First-principles data

compound	space group	functional	remark	result
Nb2MoO8	P1	r2SCAN meta-GGA	signs depend on the cell's orientation	piezoelectric constant e31 -0.02 C/m²; piezoelectric constant e32 -0.04 C/m²; piezoelectric constant e33 0.07 C/m²; piezoelectric constant e34 0.18 C/m²; piezoelectric constant e35 0.05 C/m²; piezoelectric constant e36 0.00 C/m²
CsLaP4O12	P21	r2SCAN meta-GGA	signs depend on the cell's orientation	piezoelectric constant e34 0.01 C/m²; piezoelectric constant e36 0.12 C/m²